Calculated properties

PbSi3C2Ge2 [P3m1] / DFT (PBE) / ΔHf 0.22 eV per atom
HfZr₂WCl₁₂ [R-3m] / DFT-LDA (remark: doubtful) / D(E) averaged from about 0.4 eV below to about 0.4 eV above EF 0.430 states/eV per atom